First-principles data

r2SCAN+rVV10 predicts that Al4AgCo3 in P3m1, #156 (on the lattice of Co3CuAl4) has a density of states N(E) averaged over approximately EF ± 0.2 eV of 0.459 states/eV per atom, a spin polarisation of the electronic states near the Fermi level of -35.23 %, a G_VRH of 59.20 GPa, a VRH-averaged elastic modulus E of 158.8 GPa, an elastic constant C11 of 256.0 GPa and an elastic constant C12 of 153.1 GPa.